Compound	Space group	System	Theory	Remark	Result
CH2C* → CH2* + C* on Al-terminated Ni2Al3(10-11)	-	-	rev-vdW-DF2	-	length of the breaking C-C bond at the TS 2.53 Å; imaginary frequency of the transition state (magnitude, rigid slab) 327 cm-1; net atomic Bader charges summed over the adsorbate in the transition state -3.26 e; change in forward activation energy on including zero-point energy -0.08 eV
In-Ga-Zn oxide (amorphous, 3:1:1 metal atomic ratio)	-	O atom (neighbours Zn at 1.96 Å (which has 4 O), In at 2.13 Å (6 O), In at 2.13 Å (6 O), In at 2.18 Å (6 O)), sample 6, generated by quenching, no defect introduced, smeared by 1 eV, energy axis anchored to the peak position measured for ZnO	r²SCAN with half a core hole	not checked against measurements; a learned potential made the glass	O K-edge σ_abs at peak 1 of 2 0.96 Mb; O K-edge XAS intensity at the top of peak 2 of 2 (as a cross section) 1.14 Mb
insertion reaction RhH(CO)4 + SiF2 → Rh(SiHF2)(CO)4 in the gas phase	-	-	ωB97X-D3(BJ)	-	S(products) − S(reactants) at 298 K and 1 bar -167.3 J/(mol K); change in zero-point energy on reaction 8.7 kJ/mol
NH2 adsorbed on Ir(111) precovered with 2.5 Me-amd per nm²	-	1.61 nm² cell, Me-amd: N,N'-dimethylacetamidinate	RPBE//rev-vdW-DF2	the same calculation in rev-vdW-DF2 missed its lab check on clean surfaces	E_f (vs. NH3(g), H2(g)) 0.29 eV
outward migration of silicon at the aluminum-terminated θ-CuAl2(001) surface	-	1.4 Si nm⁻², emergence from the most stable subsurface site (2.15–5 Å deep) to the most stable surface site	RPBE on rescaled rev-vdW-DF2 geometries	not checked against measurements; metastable, as a structure with a displaced host atom lies lower; a lower minimum on the inner side makes the barrier from there higher; the saddle leads to a state with a displaced host atom; not the effective barrier, as the route passes a lower minimum that would trap the atom	energy of the saddle point relative to the starting site, without zero-point energy 0.18 eV
reaction Co(EtCp)2* → Co(EtCp)* + (EtCp)* on Si-terminated CoSi2(111) precovered with 4.7 I per nm²	-	periodic surface cell of 1.49 square nanometres	optB88-vdW//rev-vdW-DF2	the same calculation in rev-vdW-DF2 missed its lab check on clean surfaces' barriers; includes a transfer of charge that depends on the cell, and is probably overstated; DFT didn't follow the whole path	transition-state energy relative to the adsorbed reactant 2.43 eV
pristine (110) surface of rutile GeO2	-	ordered monolayer of the carboxylic acid C5H10O2 (R-COOH → RCOO* + H*, R = butyl, H* on a surface anion), 3.74 molecules per square nanometre, with 2 in the computational cell	r²SCAN+rVV10 on rev-vdW-DF2 geometries	not checked against measurements; sensitive to the slab's thickness	monolayer formation energy per molecule from the uncoated substrate and the vapor (negative values favorable) -2.48 eV
Hf(NEtMe)4 adsorbed on hydroxylated monoclinic HfO2(-111), with 2.3 terminal OH, 2.3 bridging OH and 2.3 H2O per nm²	-	0.76 intact molecules per nm²	r²SCAN+rVV10	not checked against measurements; at best metastable, as a reacted form is lower in r2SCAN+rVV10; a bond of the surface opens	ΔE_ads (negative means binding) -1.41 eV
Ge vacancy near the interface of pseudomorphic Si on Si0.75Ge0.25(001)	-	depth 2.1 Å in Si0.75Ge0.25 from interface 1, 4 Si nearest neighbours	TASK	one site in one model; one charge is only metastable; the same calculation in HSE06 missed its lab check	thermodynamic charge transition level ε(+2/+1) referenced to the Si0.75Ge0.25 valence band maximum -0.29 eV
the reaction Si3H8* + Cl* → SiH3SiH2SiH2* + HCl* on Si-terminated Mo3Si(110) precovered with 8.9 Cl per nm²	-	1.35 nm² cell	r²SCAN+rVV10//rev-vdW-DF2	not checked against measurements; the layer rearranges into a higher form than its reference, and a lower one may exist; the surface itself rearranges; an adsorbed state may be short-lived	ΔEr (each adsorbed species calculated separately) 0.24 eV
the gas-phase dissociation TiCl3(dmp) → TiCl2(dmp) + Cl	-	dmp: 3-dimethylaminopropyl	ωB97M-V//ωB97X-D3(BJ)	not checked against measurements	bond cleavage energy at 0 K 3.44 eV
alpha-Al2O3	R-3c, #167	complex formed by a substitutional C impurity at the Al site and a substitutional Hf impurity at the Al site, charge +2, atom: O with 1 C at 1.30 Å and 1 Al at 2.01 Å, 1.3 Å from the defect	DFT (r2SCAN)	-	ground-state Bader charge of O -1.37 e; Δq_Bader(O) relative to the pristine bulk 0.30 e
w-AlN	-	complex formed by a substitutional Zr impurity at the Al site and a substitutional Zr impurity at the Al site, charge +1, spin 1/2, about Cs symmetry, nucleus: Zr with 4 N at 2.04 to 2.09 Å, part of the defect and with the most spin, mean of 2 alike	hybrid DFT (HSE06)	hardly checked against measurements for such a metal; much of the isotropic part may be the PAW potential's error; the isotropic part is numerically unsure by about 3 MHz; the orbital term is left out, and may be large; the isotropic part lacks core polarization	⁹¹Zr Fermi contact term A_iso -11.2 MHz
clean monoclinic ZrO2(-111) surface	-	C atom (in C3H8N; bonded to 3 H and N) of the adsorbed product of the step Hf(NEtMe)4 → Hf(NEtMe)3* + NEtMe*, adsorbed at an areal density of 0.75/nm²	HSE06 ΔSCF on r²SCAN+rVV10 geometries	not checked against measurements; the product may have lower forms	core-level C 1s binding-energy shift relative to C bonded to 3 H and N in gaseous Hf(NEtMe)4, a mean over 4 such atoms -0.77 eV
Si28B24N54C8H10 model of amorphous SiBCN with 8 at.% hydrogen	-	reaction Si-C + CH3OH → Si-OCH3 + H-C of one molecule with one Si-C bond, prior to cleavage of a single 1.93 Å Si–C bond chosen for a low-lying transition state, molecule next to it, target Si bearing 3 N and 1 C, departing C bearing 2 B and 2 Si at 95°, 112° and 129° to that bond	r²SCAN+rVV10	the glass is a bond-switching model	interatomic distance from the attacked Si center to the leaving-group C 1.98 Å; Si–O distance (attacked atom to the molecule's O) 1.90 Å; separation between the incoming molecule's O and the transferred H 1.02 Å; distance d(C–H) between the leaving and transferred atoms 2.89 Å
BN	F-43m	vanadium (V, which isn't a vacancy) on B's site, charge -1, spin 3/2, about C3v symmetry, nucleus: B with 4 N at 1.50 to 1.59 Å, 2.57 Å from the atom with the most spin, mean of 3 alike	r²SCAN on HSE06 geometries	the sign means little, as η is near 1	¹¹B nuclear quadrupole coupling eQV_zz/h 0.49 MHz
gas-phase dissociative ionization e⁻ + La(NMe2)3 → La(NMe2)2 + NMe2⁺ (rearranged) + 2 e⁻	-	-	PBE0-D3(BJ)//ωB97X-D3(BJ)	not checked against measurements	thermochemical onset at 0 K 9.13 eV
Ge(111) covered by 1 ML H (one per top Ge atom)	-	etch step (*Ge)3GeCl + HF(g) → (*Ge)2GeClF + *GeH (HF breaking the Ge-Ge back bond), in-plane supercell area: 1.25 nm2	transition-state theory on r²SCAN+rVV10	this method missed its lab check on barriers	log10 of the reaction rate per free site (s⁻¹) from the gas at 1 Torr and 25 °C -26.8; log10 of the reaction rate per free site (s⁻¹) from the gas at 1 Torr and 250 °C -14.1; log10 of the reaction rate per free site (s⁻¹) from the gas at 1 Torr and 600 °C -7.2; base-10 logarithm of the forward rate constant in s⁻¹ at 25 °C, with the adsorbed state as the initial state -22.1; base-10 logarithm of the forward rate constant in s⁻¹ at 250 °C, with the adsorbed state as the initial state -7.5; base-10 logarithm of the forward rate constant in s⁻¹ at 600 °C, with the adsorbed state as the initial state 0.3
freestanding (-111)-oriented monoclinic ZrO2 (P21/c) thin film with a thickness of 6 cation layers	-	2 H2O per face per 44 Å² cell, with 2 Al substituting Zr and 1 O vacancy in the same cell, dopants in cation layer 2	r²SCAN+rVV10	not checked against measurements	mean bond-vector displacement upon doping in cation plane 1 from the face nearest the dopants 0.55 Å; mean bond-vector displacement upon doping in cation plane 2 from the face nearest the dopants 0.64 Å; mean bond-vector displacement upon doping in cation plane 3 from the face nearest the dopants 0.27 Å; mean bond-vector displacement upon doping in cation plane 4 from the face nearest the dopants 0.13 Å; mean bond-vector displacement upon doping in cation plane 5 from the face nearest the dopants 0.07 Å; mean bond-vector displacement upon doping in cation plane 6 from the face nearest the dopants 0.05 Å
4H-SiC	-	complex formed by a substitutional As impurity at the Si site and a Si vacancy defect, 4H, charge -3, sites Si[4 C, 1.88–1.89 Å] and Si[4 C, 1.89–1.90 Å]	DFT (r2SCAN)	-	average Bader charge of 2 Si atoms 3.4 Å from the defect center 2.75 e; QTAIM charge of a single C atom 3.4 Å away from the defect centre -2.63 e; average Bader charge of 3 Si atoms 4.0 Å from the defect center 2.75 e; QTAIM charge of a single Si atom 4.5 Å away from the defect centre 2.74 e
clean α-Fe2O3(01-12)	-	reaction Fe* + CH3OH(g) → Fe(OCH3)* + H* (on O) at a top Fe atom (originally bonded to 5 O), in-plane supercell area: 1.35 nm2	HSE06-D3(BJ)//r²SCAN+rVV10	not checked against measurements	ΔE_uptake of the ligand -1.23 eV
C-site O complexed with H in the vicinity of the interface between SiO2 and basal-plane 4H-SiC	-	4.2 Å deep in 4H-SiC, interface 1, Si-face (0001) 4H-SiC/SiO2	TASK	one site in one model; a metastable level in HSE06; the same calculation in HSE06 missed its lab check	trap energy ET − EV for the +3/+2 transition, with EV of 4H-SiC 1.14 eV
amorphous Ga-Zn oxide (Ga:Zn = 1:2)	-	O atom (bonded to 1 Ga and 2 Zn; 2.56 Å from the defect) at interstitial H (charge -1; as H on metal; nearest metals Zn at 1.6 Å, Zn at 1.8 Å, Ga at 3.2 Å, Ga at 3.4 Å and Zn at 3.5 Å)	HSE06 on r²SCAN geometries	such values missed their lab check; a learned potential made the glass; usually not the lowest form at this charge; includes a lasting rearrangement of the glass	oxygen-17 quadrupolar coupling C_Q 4.60 MHz
Si0.5Ge0.5(100), dimers OH-terminated on Si and H-terminated on Ge, alternating sides along the row	-	band of the bend of OH bonded to Si (mixed with the Si-O stretch of OH bonded to Si; motion of the slab's own bonds; 2 modes per cell) at the reacting site after the step O-H* + SiMe3(NMe2) → O-SiMe3* + HNMe2, slab model with a cell area of 1.2 nm²	r²SCAN+rVV10	one random arrangement of the alloy; the product may have lower forms	harmonic wavenumber of the lowest mode in the band 901 cm-1; harmonic frequency ω of the band's highest-frequency mode 905 cm-1
ordered Ga0.5Al0.5Sb	P-4m2, #115	substitutional Ag impurity at the Ga site, atomically ordered alloy	r²SCAN+rVV10 with HSE06 band edges	-	most positive thermodynamically stable charge state 0.00 e; lowest thermodynamically stable charge state -2 e
Al2Pt	Fm-3m, #225	suspended 0.76 nm diameter [110]-oriented nanowire, longitudinal transport at 300 K, one 11-atom Al7Pt4 unit per period	DFT (r2SCAN)	not checked against measurements; magnetic here, unlike the bulk, perhaps spuriously; another spin state competes	ballistic Landauer conductance at μ − EF = -0.2 eV 1.90 G₀; ballistic Landauer conductance at μ − EF = -0.1 eV 1.93 G₀; ballistic Landauer conductance at μ − EF = +0.1 eV 4.07 G₀; ballistic Landauer conductance at μ − EF = +0.2 eV 3.39 G₀
HfO2/SiO2 dielectric stack on the (001) surface of Si0.75Ge0.25 constrained in plane to the Si lattice constant	-	O atom (bonded to 2 Si at 1.64 Å with an angle of 138°; 2.5 Å from the defect's centre; 0.1 Å into the Si0.75Ge0.25 from the Si0.75Ge0.25/SiO2 interface at the channel's lower face) at interstitial H (charge 0; spin moment 1 μB; 1.4 Å into the amorphous SiO2 from the Si0.75Ge0.25/SiO2 interface at the channel's lower face) in a stack	PBEsol ΔSCF on HSE06 geometries	atoms' shifts narrowly missed their lab check; one small model of the interface; the alloy is an ordered stand-in; the mean of any spin-split line	defect-induced shift in the O 1s binding energy of the same atom -0.02 eV
t-ZrO2:Gd (P42/nmc) with 12.5% Gd on the cation sublattice and 3.12% charge-compensating V_O on the O sublattice	-	in-plane lattice fixed to the polar phase's (001) plane at +2% biaxial strain, most stable orientation of this phase, one Zr28Gd4O62 special quasirandom structure	r²SCAN+rVV10	not checked against measurements; the tetragonal cell is distorted, and is tetragonal only on average	shortest cell edge in the pseudocubic setting 5.121 Å; median of the three pseudocubic lattice parameters 5.212 Å; longest cell edge in the pseudocubic setting 5.399 Å
non-crystalline In-Zn oxide of metal composition In:Zn = 2:1	-	O atom (bonded to 2 In and 2 Zn at 1.99 to 2.25 Å), pristine structure from quench run 8	r²SCAN with semicore states	such values missed their lab check; a learned potential made the glass	oxygen-17 quadrupolar coupling C_Q 4.53 MHz
In-Ga-Zn oxide (amorphous, 5:1:3 metal atomic ratio)	-	Zn atom (bonded to 4 O; 3.11 Å from the defect) at interstitial H (charge -1; as a hydroxyl; nearest metals Zn at 2.5 Å, Zn at 2.8 Å, In at 2.8 Å, In at 2.8 Å and Zn at 2.8 Å)	HSE06 on r²SCAN geometries	such values missed their lab check; a learned potential made the glass; it may ionize in a larger cell; metals trap two of the electrons, and in HSE06 such forms are almost never as stable as charge +1; includes a lasting rearrangement of the glass; the sign means little, as η is near 1	C_Q(⁶⁷Zn) -18.4 MHz
YAG (Y3Al5O12)	Ia-3d	interstitial Fe	DFT (r2SCAN)	-	Fe–O nearest-neighbour bond length for charge +3 1.78 Å; Fe–O nearest-neighbour bond length for charge +2 1.82 Å; Fe–O nearest-neighbour bond length for charge +1 1.84 Å; Fe–O nearest-neighbour bond length for charge 0 1.98 Å; Fe–O nearest-neighbour bond length for charge -1 1.85 Å
NH3* + I* -> NH2* + HI* step on the Al-terminated NiAl(100) slab	-	-	rev-vdW-DF2	this method missed its lab check; no saddle, and the path may rise further	energy barrier of the proposed pathway from the isolated adsorbed reactants 2.01 eV